crystal  space group  case  theory  result
Nb2Cu2O7  C2/m  -  MACE-MPA-0 (machine-learned potential)  volume per atom 14.0 Å³/atom
InAlS2  R-3m  at the lattice parameters of ScInS2  PBEsol  bulk modulus B 44 GPa
TiCdP2O8  C2/m  -  HSE06  computed band gap 3.87 eV
C14H12F4I2N2  P21/c  -  r²SCAN+D4  effective mass of electrons 2.68 m_0